Task: estimate the rev-vdW-DF2 result for an adsorbate layer of NH2 on Si-terminated C54-type TiSi2(111) (1.36 nm² cell) (remark: not checked against measurements).
Answer: average formation energy per adsorbate at a coverage of 0.7 nm⁻², relative to gas-phase NH3 and H2 -0.77 eV

Task: estimate the RPBE//rev-vdW-DF2 result for an adlayer of atomic F on Ru(0001) (1.02 nm² cell).
Answer: adlayer formation energy per adsorbate at 15.7/nm², with gas-phase F2 as the reference state -2.25 eV and adlayer formation energy per adsorbate at 19.6/nm², with gas-phase F2 as the reference state -1.71 eV